DFT results

crystal, space group, method, remark, enthalpy of formation [eV per atom]
MoTi3C3N, "Amm2, No. 38", OFR2, doubtful: it includes the strain energy of another functional's geometry, -1.06
IGZO, "R3m, No. 160", DFT (PBEsol), -, -1.72
Cd4BeSe3Te2, "Imm2, No. 44", DFT (PBEsol), -, -0.46
MgGeSe3, "R-3, No. 148", DFT (PBEsol), -, -0.52
Mo2VZr2, "R-3m, No. 166", PET-MAD-S 1.6 (machine-learned potential), -, 0.10
Rh2AgCu3, P4/mmm, DFT (PBEsol), -, 0.13
CaCuAg, Imma, rev-vdW-DF2, doubtful: it includes the strain energy of another functional's geometry, -0.19
PbHgAg2S2Te2, "Fmm2, No. 42", PET-OMAD-S (machine-learned potential), -, -0.06